Compound & Symmetry & System & Functional & Remark & Result & experiment \\
\hline
cubic Tl2Y6SiC & Fm-3m, #225 & - & GGA-PBE & doubtful: it includes the strain energy of another functional's geometry & mixing enthalpy with respect to Pm-3m Y3TlC and Pm-3m Y3TlSi 2.752 meV/atom & - \\
AgAl & I41/amd & (001) surface, 12.5 Å film & WC & - & electron work function 4.55 eV & - \\
α-Hg2MoO4 & C2/c & - & rev-vdW-DF2 & - & cell length a 8.805 angstrom; lattice constant b 11.71 angstrom; lattice constant c 4.940 angstrom; volumetric mass density 8.056 g/cm3; mean nearest-neighbour (NN) spacing 1.923 angstrom; conventional-cell β 114.7 deg & - \\
monoclinic GaInSSe & Cm, #8 & - & PET-MAD-S 1.6+D3(BJ) (machine-learned potential) & - & formation enthalpy -0.72 eV per atom & - \\
tetragonal Ru2Mn4SiGe & P-4m2, #115 & - & GGA-PBEsol & doubtful & magnetic moment 0.50 μB per atom & - \\
tetragonal Cd3F2Br4 & I4/mmm, #139 & (100) face, 4.1 Å film & PBE+D4 & - & electron affinity χ 4.93 eV & - \\
monoclinic Ni2Co & C2/m, #12 & (100) face, 18.0 Å film & GGA-PBEsol & - & mean nearest-neighbour (NN) spacing 2.421 angstrom; slab thickness between the outermost nuclei 15.95 angstrom; shortest interatomic contact 2.409 angstrom & - \\
LiAuO & I4/mmm & (100) surface, 9.2 Å film & GGA-PBE & - & surface formation energy 1.60 J/m^2 & - \\
monoclinic Sn6Hf2PS15 & Cm, #8 & far pair & HSE06 hybrid DFT & - & computed max. energy gap near EF 0.880 eV; computed ε(lowest unoccupied) − ε(highest occupied) 0.880 eV; net spin magnetisation per cell 2 μ_B; highest spin magnetic moment among all atomic sites 0.357 μ_B & - \\
orthorhombic Si3GeO8 & Immm, #71 & - & GGA-PBE & doubtful: it includes the strain energy of another functional's geometry & formation enthalpy -2.25 eV per atom & - \\
monoclinic Cs2H4AsPO8 & Pm, #6 & - & r2SCAN meta-GGA & doubtful: the cell and its end members may not have kept one structure & mixing enthalpy with respect to P21/m CsH2PO4 and P21/m CsH2AsO4 1.870 meV/atom & - \\
trigonal GeSi5 & P3m1, #156 & (11-20) face, 7.8 Å film, hydrogen-capped & PW91 & - & ionisation energy 4.78 eV & - \\
tetragonal ThOS (thorium oxysulfide) & P4/nmm, #129 & Cu_i^× center, 24-atom cell, from the pure elements & SevenNet-0 (machine-learned potential) & - & formation energy E_f 1.02 eV & - \\
rhombohedral Cu3ScSe3 & R-3, #148 & - & GGA-PBEsol & - & computed max. energy gap near EF 0.733 eV; computed ε(lowest unoccupied) − ε(highest occupied) 0.733 eV & - \\
rhombohedral Bi & R-3m & (11-20) surface, 11.5 Å film & GGA-PBE & - & surface formation energy 0.35 J/m^2 & Bi (phase not stated): mean surface energy 0.501 J/m² (509 to 518 K) \\
hexagonal GaMn3 & P6_3/mmc, #194 & - & DFT-LDA & - & cell length a 4.987 angstrom; lattice constant c 4.050 angstrom; volumetric mass density 8.928 g/cm3; mean nearest-neighbour (NN) spacing 2.436 angstrom; shortest interatomic contact 2.416 angstrom & GaMn3 (tetragonal, I4/mmm): density 7184 kg/m³ (300 K, from X-ray cell) \\
Cd3In & R-3m & - & GGA-PBEsol & doubtful: it relaxed to a cell whose proportions differ from the given one's by over 8%; without LO-TO splitting & highest phonon wavenumber at q = 0 (without LO–TO splitting) 138 cm⁻¹ & - \\
BiSb3O4Br4 & - & sheet & DFT-LDA & doubtful & electron affinity χ 5.21 eV & - \\
D022 Ni3V & - & (100) face, 7.0 Å film & GGA-PBEsol & - & surface formation energy 3.01 J/m^2 & - \\
Ga3InSe4 & - & Ge_In center in a sheet, 1 in 4 & PBEsol+D3 & - & electron work function 3.97 eV & - \\
triclinic GaIn5As2P4 & P1, #1 & - & r2SCAN meta-GGA & doubtful: it includes the strain energy of another functional's geometry & formation enthalpy -0.39 eV per atom & - \\
monoclinic CaH4CdO4 & P2/m, #10 & - & revPBE+D3(BJ) & doubtful & harmonic mean of the directional hole effective masses 1.254 m₀ & - \\
delta′-NbN & P63/mmc & (10-10) surface, 7.8 Å film & DFT-LDA & - & density of states within about 0.2 eV of the Fermi energy 0.469 states/eV per atom & - \\
cubic K8Se3S & Pm-3m, #221 & - & GGA-PBE & - & V/N 37.8 Å³ per atom & - \\